{"compound": "the reaction SiH4* + Cl* → SiH3* + HCl* on Ir(111) precovered with 7.8 Cl per nm²", "system": "1.03 nm² cell", "method": "rev-vdW-DF2", "remark": "this method missed its lab check on clean surfaces' barriers; a pose with a barely broken bond is lower; an adsorbed state may be short-lived; only a state on top of the layer, and a chemisorbed one may have been missed; it may split as it lands; the search may have missed a lower arrangement of the layer; only an estimate, as no saddle converged; the top lies below the separated reactants or products", "activation energy relative to the separately adsorbed reactants [eV]": -0.70}